DFT results

Calculations on Mn4N (Pm-3m) with DFT (PBEsol) (remark: doubtful) yield an elastic stiffness constant C44 of 138.8 GPa and a maximum atom-resolved spin moment of 3.048 μB. Measurements on it find an ordered moment of 3.85 μB (ε, for Mn, 77 K, corner site Mn I (0,0,0), neutron diffraction).

With DFT (PBE), we obtain for 4H-silicon carbide (P63mc, No. 186) (+1.5% biaxial strain in the (0001) plane, other dimensions held) a calculated Eg of 2.21 eV. Measurements on unstrained SiC (4H, P63mc) find a band gap of 3.26 eV (300 K).

With r2SCAN meta-GGA, we obtain for monoclinic Hf2TiGeO8 (P2, No. 3) (-1.5% uniaxial strain along [001]) a strain-induced change in total energy of 1.258 meV/atom and an axial stress under uniaxial loading (tensile positive) of -1.837 GPa.

Calculations on trigonal ordered Sn0.5Si0.125Ge0.375 (P3m1, No. 156) (+3% biaxial strain in the (0001) plane) with PET-MAD-S 1.6 (machine-learned potential) yield a mean atomic volume of 29.9 Å^3/atom.